## PtAl8 intermetallic [I4/mmm]
DFT (r2SCAN) results
calculated E_g: 0.00 eV

## cesium samarium thulium selenide (Cs3Sm2TmSe6) [C2/m]
hybrid DFT (HSE06) results
remark: 4f levels left out
calculated E_g: 2.56 eV

## C5H11Cl2O3V [P-1]
hybrid DFT (HSE06) results
calculated E_g: 3.41 eV

## Ta2Nb5Pd intermetallic [I4/mmm]
DFT (r2SCAN) results
calculated E_g: 0.00 eV

## La6SSb2Te3 [C2/m]
r²SCAN+rVV10 results
calculated E_g: 0.00 eV

## BaZn2V2O8 [P-3]
hybrid DFT (HSE06) results
calculated E_g: 5.32 eV

## FI2Li6N [Pmmn]
hybrid DFT (HSE06) results
calculated E_g: 3.18 eV

## C10H11Cl4GaN2 [Cmc21]
hybrid DFT (HSE06) results
calculated E_g: 4.63 eV

## Cs2O12Po3Ti [R-3m]
DFT (r2SCAN) results
calculated E_g: 0.65 eV

## rubidium potassium thallium oxide (RbKTl2O2) [Cm]
hybrid DFT (HSE06) results
calculated E_g: 1.92 eV

## barium gold phosphide (Ba3Au3P2) [Cmcm]
hybrid DFT (HSE06) results
calculated E_g: 0.00 eV

## sodium chromium plutonium nitride (NaCrPu2N4) [Cmcm]
DFT (r2SCAN) results
calculated E_g: 0.00 eV